r2SCAN+rVV10//rev-vdW-DF2 gives the CH3NH2/TiSi2(021) adsorption system (C49 phase, Si outermost layer, axes ordered a < c < b) (remark: the same calculation in rev-vdW-DF2 missed its lab check) an adsorption energy E_ads (negative = bound) of -1.12 eV and an energy of formation from CH4(g), NH3(g) and H2(g) of 0.03 eV.
DD-PBE0 on HSE06 geometries gives a Ni(In) center in bixbyite diindium trioxide (space group Ia-3, No. 206) (charge 0, spin 1/2, on the In site with 6 O at a mean 2.18 Å, about Ci symmetry, nucleus: O with 3 In at 2.11 to 2.17 Å and 1 Ni at 2.18 Å, 2.18 Å from the atom with the most spin, mean of 2 alike) a ¹⁷O Fermi contact term of -48.4 MHz, an A_dip(¹⁷O) (A∥ = A_iso + 2A_dip) of -12.8 MHz, a ¹⁷O quadrupole coupling constant of 1.28 MHz and a Voronoi spin population of the atom of 0.075 electrons.
ωB97M-V//ωB97X-D3(BJ) gives gaseous Mo(dmae)2⁺ (cation of: bis(2-dimethylaminoethoxo)molybdenum) a multiplicity of the most stable spin state of 4.
transition-state theory on HSE06-D3(BJ)//r2SCAN+rVV10 with a CCSD(T) cluster correction predicts that the reaction SiH3Cl(g) → SiH3* + Cl* (dissociative adsorption) at the two atoms of one dimer (bare Si and bare Si) on otherwise hydrogen-covered silicon (001)-(2×1) surface (surface cell area 2.36 nm²) (remark: r2SCAN+rVV10 missed its lab check on barriers) has a log10 of the rate constant in s⁻¹ from the adsorbed state at 800 °C of 11.0 and a log10 of the rate constant in s⁻¹ from the adsorbed state at 1000 °C of 11.2.
DFT-r2SCAN predicts that antipolar orthorhombic Hf0.5Zr0.5O2 (Pbca) with 12.5 cat.% La, 6.25 cat.% Ce and charge-compensating oxygen vacancies (3.12% of O sites) (fully relaxed Hf13Zr13La4Ce2O62 supercell, one special quasi-random structure) (remark: not checked against measurements; the antipolar phase is strongly distorted) has a shortest pseudocubic lattice parameter of 5.164 Å, an intermediate pseudocubic lattice parameter of 5.192 Å and a longest pseudocubic lattice parameter of 5.284 Å.
PBEsol on HSE06 geometries predicts that a Cu(Ti) center in antiferrodistortive strontium titanium trioxide (charge -2, spin 1/2, about C1 symmetry, nucleus: Cu with 6 O at 1.98 to 2.11 Å, part of the defect and with the most spin) (remark: some of the distortion may be the host's own) has a Voronoi spin population of the atom of 0.617 electrons.
r2SCAN+rVV10 predicts that Hf0.5Zr0.5O2 in the polar orthorhombic (Pca2₁) phase with anion-site N (6.25%) and compensating vacancies on 3.12% of the O sites (0 GPa, Hf16Zr16O58N4 quasirandom supercell, single configuration, single domain, 1-axis on the long axis, 3-axis on the polarization vector as defined from cubic fluorite) (remark: functionals disagree widely) has an e33^clamped-ion of 0.54 C/m2 and an e33 (internal-strain contribution) of -0.72 C/m2.
ωB97M-V//ωB97X-D3(BJ) gives the gas-phase dissociation Fe(CO)4(CNMe)⁺ → Fe(CO)4⁺ + CNMe (CNMe: methyl isocyanide) (remark: not checked against measurements; far from the other functionals; the double hybrid and the other functionals disagree; a ground state's spin is unsure) a D(0 K) of 2.03 eV.
ωB97M-V/C-PCM//B3LYP-D4 predicts that the aqueous cleavage of the Si-H bond of Si(AsH2)(SiH3)(OH)-H (a cluster model of silicon with arsenic) by water (3 further explicit waters, in pure water, associative path) (remark: this method missed its lab check; the change with temperature is unreliable) has a common logarithm of the transition-state theory (TST) rate per bond per second in pure water at 80 °C of -4.4 and a common logarithm of the transition-state theory (TST) rate per bond per second in pure water at 160 °C of -3.0.
optB88-vdW//r2SCAN+rVV10 gives the reaction [C5HF6O2]* + Ru(tmm)(CO)3 → [C5HF6O2]Ru(tmm)(CO)2* + CO (Ru(tmm)(CO)3 = tricarbonyl(trimethylenemethane)ruthenium) at a full inhibitor layer of hexafluoroacetylacetone (enol) (bound by Hhfac → C5HO2F6* + ½ H2; 2.8 per nm²), less one molecule per cell, on clean (100)-oriented TiN surface (1.78 nm² surface unit cell) (remark: not checked against measurements; a structure isn't fully relaxed; from a constrained structure, not a true saddle; its electronic state is in doubt) a TS energy relative to separated reactants of 2.45 eV and an activation energy from the adsorbed state of 3.25 eV.
r2SCAN-D4/SMD//B3LYP-D4 gives the aqueous oxidation of the Si-Si bond of Si(OH)3-SiH3 (a cluster model of silicon) by H2O2 with F⁻ (3 additional explicit water molecules, 1 M preassociated etchant, stepwise oxidation) (remark: this method missed its lab check) a G(reactant complex) − G(separated reactants) at 25 °C of -3.2 kJ mol⁻¹, a G_rel of the 1st TS (Si–O formation with 2-fold H transfer, 25 °C, separated reactants as reference) of 45.0 kJ mol⁻¹, a G_rel of the intermediate (adduct, 25 °C, separated reactants as reference) of 39.9 kJ mol⁻¹, a ΔG(TS2) vs. separated reactants (Si–O formation, Si–Si and O–O scission, H transfer, 25 °C) of 38.4 kJ mol⁻¹ and a Gibbs free energy change from the separated reactants to the product complex at 25 °C of -541.4 kJ mol⁻¹.
a mean-field microkinetic model on r2SCAN+rVV10//rev-vdW-DF2 (worse than guessing on published processes) gives thermally driven ALD of Rh on Rh(211) with rhodium 2,4-pentanedionate, Rh(C5H7O2)3, followed by HCOOH (doses: 10 Pa for 2 s then 100 Pa for 10 s, with 5 s purges, acac: acetylacetonate) (remark: this model missed its lab check; every site acts as a step edge in the model; the model has no sink for the precursor's carbon, so any that stays limits growth; the slab's lower magnetic state isn't used; self-limited growth, with solid C favoured) a net per-cycle Rh growth at 300 °C of 0.97 atoms/nm².
optB88-vdW//rev-vdW-DF2 predicts that the reaction NiCp2(g) + 2 SiH3N(CH3)2(g) → NiSi2(s) + 2 CpH(g) + 2 HN(CH3)2(g) + H2(g) (remark: this method missed its lab check, putting depositions too far uphill) has an E_elec(products) − E_elec(reactants) of -1.43 eV, a ΔG_rxn (200 °C, each gas at 1 bar) of -2.37 eV, a ΔG_rxn (300 °C, each gas at 1 bar) of -2.60 eV and a ΔG_rxn (400 °C, each gas at 1 bar) of -2.82 eV.
r2SCAN-D4//ωB97X-D3(BJ) predicts that the gas-phase dissociative electron attachment e⁻ + Mg(CF3)Cl → Mg(CF3)⁻ + Cl (remark: not checked against measurements) has a minimum energy thermochemically required for the reaction at 0 K of 3.27 eV.
HSE06 + Boltzmann transport with a constant mean free path predicts that orthorhombic Ga2NiSc (space group Cmcm, No. 63) (r²SCAN geometry, a < c < b setting) (remark: the same calculation in r2SCAN missed its lab check) has an effective carrier density derived from the magnitude of the averaged Hall coefficient at 295 K of 1.72 ×10²² cm⁻³ and a Hall mobility μ_H at 295 K per nanometer of mean free path of 2.39 cm²/Vs.
rev-vdW-DF2 predicts that NH(ads) on Mo(111) has a Bader net charge Q_ads of -0.98 e, an adsorption-induced work function change at a coverage of one adsorbate per 1.2 nm² of -0.16 eV and a wavenumber of the stiffest harmonic adsorbate mode of 3335 cm-1.
HSE06 on r2SCAN geometries predicts that an O atom (bonded to 1 In and 3 Zn; 2.66 Å from the defect) at an O vacancy (charge 0; the missing O was bonded to 1 In and 3 Zn; nearest metals Zn at 1.5 Å, Zn at 1.7 Å, Zn at 1.8 Å, In at 2.3 Å and Zn at 3.3 Å) in amorphous InGaZnO_x (In/Ga/Zn molar ratio 1/1/4) (remark: such values missed their lab check; a learned potential made the glass) has a ¹⁷O C_Q of -1.68 MHz.
r2SCAN molecular dynamics predicts that one impact of a neutral 25 eV Ar atom on uncovered W(110) substrate (incidence: normal, impact parameters: 0.87 Å (first-layer W) and 0.84 Å (W, 2.1 Å deep), slab temperature: 0 K, depth origin: topmost host atom, positive downward) (remark: one trajectory, not a mean) has a ΔPE at 143.8 fs of 6.86 eV and a ΔPE at 311.8 fs of 3.82 eV.
rev-vdW-DF2 gives *CH3CHCHC → *CH2CHCHC + *H on the Al/Ni-terminated NiAl(110) facet (remark: this method missed its lab check) an activation barrier relative to the adsorbed reactant of 0.90 eV.
DFT-r2SCAN predicts that thorium at the coincidence-lattice interface of iridium (111) with the titanium-terminated (111) face of TiN (solute at its lowest-energy site, one per 1.02 nm², with TiN strained 0.8% and 0.8% to fit a 16:13 surface-cell match at 13.9° rotation) (remark: an idealized interface, with no sites tried inside the TiN) has a r_min(Th–Ir) measured from the solute of 2.80 Å, a QTAIM charge of the Th solute of 1.70 e, a magnetic moment of the Th solute (Hirshfeld) of 0.00 μB and a V_Voronoi of the Th solute of 16.4 Å3.
transition-state theory on r2SCAN+rVV10 gives the reaction O-H* + Hf(NMe2)4 → O-Hf(NMe2)3* + HNMe2 (Hf(NMe2)4 = tetrakis(dimethylamido)hafnium) at a full inhibitor layer of butylphosphonic acid (bound by BuPO3H2 + OH* → PC4H10O3* + H2O; 3.3 per nm²), less one molecule per cell, on a-HfO2 (6.7 OH/nm²) (cell footprint 1.19 nm², gas pressure set to 10 Pa) (remark: not checked against measurements; one patch of a glass that a learned potential made; with estimated vibrations) an Arrhenius activation energy for reaction from the adsorbed state (250 °C) of 0.02 eV, a log₁₀ of the Arrhenius prefactor for the surface reaction starting from the adsorbed state, in s⁻¹, at 250 °C of 8.6, a lg(k/s⁻¹) for the reaction starting from the adsorbed state, 250 °C of 8.4 and a decadic logarithm of the reaction probability per incident molecule at 250 °C of -0.9.
DFT-r2SCAN predicts that a Ga atom (neighbours O at 1.81, 1.85, 1.85 and 1.86 Å; nearest metal Zn at 2.69 Å; 2.07 Å from the defect) at an O vacancy (charge +2; the missing O was bonded to 3 Ga and 1 Zn; nearest metals Ga at 2.1 Å, Zn at 2.3 Å, Ga at 2.4 Å, Ga at 2.4 Å and Ga at 3.1 Å) in low-density a-InGaZnO4 model with ρ = 5.53 g·cm⁻³ (remark: not checked against measurements; a learned potential made the glass; without the cell's charged background, about 0.2 eV higher per unit of positive charge; with the core hole its sign may differ) has an initial-state Ga 1s binding energy relative to the average for gallium in the defect-free film of 0.54 eV and an initial-state contribution to the Ga 1s binding energy shift, referenced to the same atom with no defect present of 0.64 eV.
RPBE on rescaled rev-vdW-DF2 geometries predicts that a single Ru-for-Al substitution 2.2 Å under the mixed Al–Ir termination of IrAl(110) (remark: the same calculation in rev-vdW-DF2 missed its lab check on pure metals) has a Ru-for-Al substitution energy vs. solid ruthenium and aluminum of 3.57 eV and a segregation energy relative to the equivalent site 4.4 Å below the surface (negative if this site is favored) of -0.39 eV.
DD-r2SCAN gives Si on La's site in hexagonal La2O3 (space group P-3m1) (in its lowest form at each charge) (remark: not checked against measurements) a defect relaxation volume in charge state +1 at E_F = E_VBM of -2.3 Å3, a V_rel (q = +1, E_F = CBM) of -1.9 Å3, a linear strain dependence of the formation energy under in-plane biaxial tension on (001), defect charge +1, Fermi level pinned at the valence band edge of 283 meV/% and a dE_f/dε (uniaxial stress ∥ [100], tensile ε > 0, q = +1, E_F = E_VBM) of 55 meV/%.